Computed values

formula  symmetry  system  functional  ionization energy [eV]
GaAl3O6  R-3  (0001) surface, ending in Ga over 3 O, from the bulk band edges  DFT (r2SCAN)  6.6
Ba2GdNbO6 double perovskite(0 0 1) surface  I4/m, #87  terminated by GdNbO4 over O, from the bulk band edges  hybrid DFT (HSE06)  6.1